{"compound": "initially bare hexagonal La2O3(0001), after adsorbing 0.8 HF per nm²", "system": "1.20 nm² cell", "method": "rev-vdW-DF2//r²SCAN+rVV10", "remark": "a rebuilt layer, which a real surface needn't reach", "E_vac(modified) − E_vac(unmodified), each relative to the potential deep in the slab [eV]": -0.03}